Simulation summary

| Compound | Space group | System | expt. | Method | Calculated band gap [eV] |
|---|---|---|---|---|---|
| CdHg₂ZnTe₄ | I4̄ | - | - | sX-LDA | 0.74 |
| In₂Al₆Sb₅As₃ | P3m1 | (0001) biaxial strain, ε = -0.5% | - | TASK | 0.69 |
| HfTa₂VS₈ | P2/m | - | - | HSE03 | 0.00 |
| platinum dibromide | Pa3̄ | - | - | BEEF-vdW | 0.00 |
| Cu₂TiSe₂Te | Imm2 | (001) biaxial strain, ε = +3% | - | r2SCANh | 1.03 |
| Zr3IrCoNiAl3 | P-6 | +3.6% biaxial strain in the (0001) plane, other dimensions held | - | BLYP | 0.00 |
| Ba₂SnPbO₆ | P4/mmm | - | - | DFT-r2SCAN | 0.00 |
| Mg2GeO4 | I-42d | +3% biaxial strain in the (001) plane, other dimensions held | Mg2GeO4 (spinel, Fd-3m): optical gap = 5.1 eV (film, spectroscopic ellipsometry) | DFT-HSE06 | 4.83 |
| RhCo₃Ni₂Al₆ | I4/mmm | - | - | DFT (LDA) | 0.00 |
| ordered InP₀.₂Sb₀.₈ | Cmmm | at p = 1 GPa | - | DFT-HSE06 | 0.00 |
| Pd3In2Sn3 | R-3m | at 5 GPa | - | r2SCAN+rVV10+SOC | 0.00 |
| MgRuAl | Amm2 | - | - | vdW-DF-cx | 0.00 |
| In₅GaAs₂Sb₄ | Cm | (010) biaxial strain, ε = +0.5% | - | sX-LDA | 0.00 |
| BaMgYTaO₆ | F4̄3m | at the lattice parameters of BaMgLaTaO₆ | - | DFT-HSE06 | 4.48 |
| K₃SeF | Pm3̄m | at the lattice parameters of K₃TeF | - | GW (G0W0 from LDA) | 3.39 |
| Ce₃Pt₄Ge₂Si₂ | Immm | at p = 3 GPa | - | DFT-HSE06 | 0.00 |